First-principles data

* KSb4O6I [P6/mmm]: r²SCAN+rVV10 D_calc 4.67 g/cm³, cohesive energy 3.98 eV per atom
* RbAcSbH [P4/nmm]: r²SCAN+rVV10 D_calc 5.60 g/cm³, cohesive energy 3.22 eV per atom, electronic density of states at the Fermi level N(E_F) 0.092 per eV per atom
* Ni6SbTe2 [I4mm]: PBEsol D_calc 9.09 g/cm³, electronic density of states at the Fermi level N(E_F) 0.75 per eV per atom
* CuBe2O2F [R-3m]: r2SCAN D_calc 4.37 g/cm³, formation energy ΔE_cp relative to the most competing phases 24 meV/atom, cohesive energy 5.48 eV per atom
* Y2Zr4Mo9Re3 [P-3m1]: PBE D_calc 9.73 g/cm³, formation energy ΔE_cp relative to the most competing phases 18 meV/atom, cohesive energy 6.43 eV per atom, electronic density of states at the Fermi level N(E_F) 0.58 per eV per atom
* MgPdAg4Zn4 [R-3m]: r2SCAN D_calc 8.79 g/cm³, formation energy ΔE_cp relative to the most competing phases 43 meV/atom, cohesive energy 2.49 eV per atom, electronic density of states at the Fermi level N(E_F) 0.28 per eV per atom
* PtB [P-3m1]: PBE D_calc 14.53 g/cm³, formation energy ΔE_cp relative to the most competing phases 6 meV/atom, cohesive energy 6.08 eV per atom, electronic density of states at the Fermi level N(E_F) 0.09 per eV per atom; vs experimental value: PtB (hexagonal, P63/mmc): density 17.25 g/cm³ (theoretical density)
* ThGeTe [I4/mmm]: r²SCAN+rVV10 D_calc 8.83 g/cm³, cohesive energy 5.46 eV per atom, electronic density of states at the Fermi level N(E_F) 0.20 per eV per atom; vs experimental value: ThGeTe (tetragonal): density 8.97 g/cm³ (powder, X-ray density)
* B2SeS [Cm]: rev-vdW-DF2 D_calc 3.68 g/cm³, formation energy ΔE_cp relative to the most competing phases 15 meV/atom
* CsPd2Pb3 [P-6m2]: r²SCAN+rVV10 D_calc 9.44 g/cm³, formation energy ΔE_cp relative to the most competing phases 114 meV/atom, cohesive energy 3.38 eV per atom, electronic density of states at the Fermi level N(E_F) 0.33 per eV per atom
* HfPoS [Pnma]: r2SCAN D_calc 7.88 g/cm³, formation energy ΔE_cp relative to the most competing phases -3 meV/atom, cohesive energy 5.07 eV per atom, electronic density of states at the Fermi level N(E_F) 0.13 per eV per atom
* Au2WTe4 [I-42m]: r²SCAN+rVV10 D_calc 8.57 g/cm³, formation energy ΔE_cp relative to the most competing phases 109 meV/atom, cohesive energy 3.70 eV per atom